Computed values

LaCrSe3 (space group Pnma) / Meep, on r2SCAN with the gap of HSE06 / wire-grid extinction ratio at 365 nm: 23.5 dB / wire-grid transmittance at 365 nm: 68 %